First-principles data

Within r²SCAN+U, ZrTiVO6 [Pmn21] is found to have a formation energy of -3.2 eV per atom.